{"compound": "TaNb5S6", "space_group": "P-31m, no. 162", "system": "+3% biaxial strain in the (0001) plane", "method": "r2SCAN meta-GGA", "V/N [Å³/atom]": 16.1}